Calculated properties

theta-MnN [I4/mmm] (+1.5% uniaxial strain along [110]) was studied in PBEsol+DMFT, where its largest persistent d-electron local moment in the paramagnet equals 3.725 Bohr magnetons and its largest instantaneous d-electron local moment equals 3.899 Bohr magnetons.
In2Ga4P3Sb3 [P3m1] was studied in r²SCAN+SOC, where its volume per atom equals 26.3 Å³ per atom.
Y2Ag2Se3S [Cm] (at 2 GPa) was studied in PBEsol, where its static k value equals 15.0.
AgGaCl3Br [P1] (uniaxial [100] strain of -2%) was studied in PBEsol, where its lowest zone-centre optic mode frequency (negative when imaginary) equals 25.73 1/cm.
Ta2CN [P3m1] (-3% biaxial strain parallel to (0001), zero out-of-plane strain) was studied in PBEsol, where its density of states within about 0.2 eV of the Fermi energy equals 0.540 states/eV per atom, its average Fermi velocity equals 3.885 10⁵ m/s, its strain energy equals 36.86 meV/atom and its average of the two in-plane principal stresses (tension taken as positive) equals -15.80 GPa.
LiSeO3F [C2/m] was studied in MS-B86bl, where its m_e* equals 0.86 m_0.
Within r2SCAN, Be2Cd3Se5 [R3m] (constrained to the Be2Zn3Se5 lattice) is found to have a lowest zone-centre optic mode frequency (negative when imaginary) of -35.76 1/cm.
W3NbRh2 [Fmm2] was studied in r2SCAN, where its ΔH_f equals 0.09 eV per atom.